Calculated properties

compound & symmetry & case & theory & calculated band gap [eV] & experiment \\
\hline
TiPt8 & - & (100) film, about 8 Å thick, with Pd for the outermost Pt & HSE06 & 0.00 & - \\
InGaSe3 & Cmc21 & - & HSE06+D3(BJ) & 1.78 & - \\
scandium copper selenide ScCuSe₂ & No. 156 & (112̄0) facet, 11.7-Å-thick slab & HSE06 & 1.98 & - \\
yttrium tungsten oxide YWO₄ & No. 65 & (010) facet, 10.3-Å-thick slab & HSE06 & 0.00 & - \\
Ba2SrFe2SnO9 & P-3m1 & - & HSE06 & 0.00 & - \\
VAu3 & P4/nmm & (100) surface, 6.2 Å film & HSE06 & 0.00 & - \\
ordered Sn₀.₂₅Si₀.₂₅Ge₀.₅ & No. 44 & - & TASK & 0.26 & - \\
HfCoSi3 & Cmmm & - & HISS & 0.00 & - \\
cubic BAs & F-43m & (110) surface, 6.8 Å film & PBEsol & 0.36 & BAs (cubic, F-43m): band gap 2.1 eV (single crystal, (110) face, approximate, interior of cleaved surface, p-type, possible tip-induced band bending, scanning tunnelling spectroscopy) \\
GeNb₃Si₂Ti₃ & - & thin film exposing the (101̄0) face, with a thickness of about 12 Å, orientation given in the ordered crystal's own axes & HSE06 & 0.00 & - \\
magnesium cadmium titanium nitride MgCd₃Ti₄N₈ & No. 1 & - & DD-RSH-CAM & 3.43 & - \\
Ag3Cu2 & P4mm & - & PBEsol & 0.00 & - \\